We ran HSE06 on H(i)–C(N) in AlN (charge -1, spin 1/2, about Cs symmetry, nucleus: Al with 4 N at 1.90 to 1.93 Å and 1 H at 2.10 Å, 2.1 Å from the atom with the most spin, mean of 2 alike) (remark: this charge is never the stable one; the isotropic part lacks core polarization) and found that its principal ²⁷Al hyperfine value (smallest in size) is -5.31 MHz, its principal ²⁷Al hyperfine value (middle in size) is -15.4 MHz and its principal ²⁷Al hyperfine value (largest in size) is -15.5 MHz. We ran HSE06 on As(N) in GaN (chemical potentials referenced to the elemental phases) (remark: not checked against measurements) and found that its formation energy with Fermi level in mid gap is 3.53 eV, its most stable charge with Fermi level in mid gap is 0.00 e, its formation energy with Fermi level at valence band top (charge +1) is 2.90 eV and its formation energy with Fermi level at valence band top (charge 0) is 3.53 eV. When gaseous ZrH2 is calculated with PBE0-D3(BJ) (remark: a ground state's spin is unsure), the dipole moment is 2.51 D, the HOMO energy is -5.07 eV, the computed HOMO-LUMO gap is 3.05 eV, the zero-point energy is 22.9 kJ/mol, the standard entropy at 298 K is 237 J/(mol K) and the harmonic wavenumber of the strongest infrared band is 1608 cm-1. We ran B2GP-PLYP-D3(BJ)//ωB97X-D3(BJ) on dissociative ionization of gaseous NBr2 into NBr + Br⁺ + 2 e⁻ by electron impact (remark: not checked against measurements) and found that its thermochemical threshold energy at 0 K is 13.18 eV. We ran ωB97X-D3(BJ) on gaseous Pt(O2CH)⁻ (singlet, rearranged, anion of: (formato)platinum) and found that its shortest Pt-O distance is 1.966 Å. We ran RPBE//rev-vdW-DF2 on the reaction SiH2I2* → SiHI2* + H* on Si-terminated tetragonal MoSi2(112) precovered with 12.1 O per nm² (1.24 nm² cell) (remark: the surface itself rearranges; the layer has a lower arrangement that the search missed; may include a further rebuilding of the surface) and found that its reverse activation barrier from the separately adsorbed products is 1.54 eV. We ran RPBE-D3//r²SCAN+rVV10 on trimethylaluminum on Ge(100)(2×1) with each dimer atom capped by one Cl (adsorbed without dissociation, 0.78/nm²) (remark: not checked against measurements; at best metastable, as a reacted form is lower in r2SCAN+rVV10) and found that its adsorption energy (against half a free Al2Me6 molecule) is 0.10 eV. We ran ωB97M-V/SMD//B3LYP-D4 with 12 explicit outer waters on the [LaCl(H2O)7]²⁺ complex in water (square antiprism, S = 0) (remark: a species may have a lower form) and found that its total intrinsic atomic orbital charge on the outer waters is 0.56 e. We ran HSE06 on r²SCAN+rVV10 geometries on antipolar orthorhombic (Pbca) ZrO2 with La on 3.12% of the cation sites, Gd on 3.12% of the cation sites and compensating vacancies on 1.56% of the O sites (stress-free, one quasi-random Zr30LaGdO63 cell) (remark: not checked against measurements) and found that its energy relative to the polar Pca21 phase is -6.5 meV per formula unit. We ran optB88-vdW//rev-vdW-DF2 on NCCN* dissociation to 2 CN* on Ru(10-15) (remark: not checked against measurements) and found that its reaction energy (each species adsorbed separately) is -1.90 eV. When V_Se in free-standing monolayer SnSe (puckered) is calculated with rev-vdW-DF2 (remark: an unsure charge correction; its spin or shape changed in this method; such values missed their lab check), the transition level above valence band (+2/+1) is 0.07 eV, the transition level below conduction band (+2/+1) is 0.95 eV and the transition level relative to the vacuum level (+2/+1) is -4.47 eV. When an In atom (bonded to 5 O at 2.09 to 2.31 Å) in a-InGaZnO4 obtained at a quenching rate of 3 K ps⁻¹ (quenched, defect-free, sample ID 5) is calculated with r²SCAN with semicore states (remark: such values missed their lab check, which had only other elements; a learned potential made the glass), the quadrupole coupling C_Q of ¹¹⁵In is -154 MHz.